A Ga atom (bonded to 4 O; 2.81 Å from the defect) at an O vacancy holding one H (charge -1; as H on metal; the missing O was bonded to 2 In and 1 Zn; nearest metals In at 2.0 Å, In at 2.1 Å, Zn at 2.4 Å, Ga at 2.8 Å and Ga at 2.9 Å) in amorphous InGaZnO4 was studied in r2SCAN (remark: not checked against measurements; a learned potential made the glass; metals trap two of the electrons, and in HSE06 such forms are almost never as stable as charge +1; without the cell's charged background, about 0.2 eV higher per unit of positive charge; with the core hole its sign may differ), where its Ga 1s BE shift (initial state only) vs. mean Ga BE of the defect-free film equals 0.19 eV and its Ga 1s binding energy shift in the initial-state approximation, relative to the same atom without the defect equals -0.38 eV.